Computed values

At the HSE level, a (100) film of Sc2ZrIn (about 13 Å thick ({110} on the underlying tetragonal axes)) shows a calculated band gap of 0.00 eV.
According to WC, the (1 0 0) face of Ag2 Au2 La1 (No. 139) (4.0 Å slab) has a calculated band gap of 0.00 eV.
According to r²SCAN, the (11-20) face of Al3 Cu3 Ir2 (No. 156) (6.2 Å slab) has a calculated band gap of 0.00 eV.
At the r²SCAN level, the (1 0 1) face of Co1 In2 (No. 140) (10.5 Å slab) shows a calculated band gap of 0.00 eV.
At the HSEsol+SOC level, Ir1 O4 Ru1 (No. 109) shows a calculated band gap of 0.00 eV.
Measurements on bulk Al2O3 (phase not stated) find a band gap of 8.7 eV. At the HSE level, the (0 0 1) face of aluminum oxide (No. 14) (10.1 Å slab) shows a calculated band gap of 4.23 eV.
According to GGA-PBEsol, Ga2TiO5 (Cmcm) has a calculated band gap of 2.87 eV.
According to rVV10, a nanosheet of ordered InTe0.25Se0.375S0.375 (No. 8) (2 layers thick) has a calculated band gap of 0.65 eV.